DFT results

Crystal & Case & Method & Remark & Result \\
\hline
rutile-structured TiO$_{2}$ with Sb-for-Ti and N-for-O substitutions (2 and 2, respectively, per 8-f.u. supercell) & lowest-energy config. found, stress = 0, s.g. Imm2, ideal-rutile axes a ≤ b & LDA & not checked against measurements; functionals disagree on whether it's polar; undoped rutile TiO2 comes out much too soft; includes local shifts around the defects & mean polar displacement of Ti along a 0.000 Å; mean polar displacement of Ti along b 0.000 Å; mean polar displacement of Ti along c 0.039 Å \\
layered hexagonal (held flat) AlN with Zn on 33.3% of the cation sites and V on 16.7% of the cation sites & stress-free, one quasi-random Al24Zn16V8N48 cell & r2SCAN+rVV10 & - & effective coordination number of N 4.1; mean bond length of N 1.946 Å \\